Simulation summary

rev-vdW-DF2 gives Hf(HCl)(NH)Cl on the Hf/N-terminated (100) surface of HfN a shortest bond from adsorbate Hf to surface N of 2.09 Å, a shortest bond from adsorbate Hf to surface Hf of 3.05 Å, a shortest bond from adsorbate Cl to surface Hf of 2.70 Å, a shortest bond from adsorbate N to surface Hf of 2.12 Å, a longest Hf-Cl bond length within the adsorbate of 2.84 Å and a Cl-H bond length within the adsorbate of 1.30 Å.